First-principles data

[PET-OMat-S (machine-learned potential)] HfZrO4 (Pc): volume = 11 Å³ per atom